We ran r²SCAN on L21 Ru$_2$VGa and found that its unscreened plasma energy of the conduction electrons is 2.13 eV, its lowest plasmon frequency is 17.03 eV, its total solar absorptance of an opaque surface is 39 %, its light transmittance τ$_v$ of a 10 nm layer is 6 % and its average imaginary part of the interband relative permittivity (800–2500 nm) is 8.9.
When CuNiMnTe3 (P21/m) is calculated with r2SCAN+rVV10, the heat of formation is -0.3 eV atom⁻¹.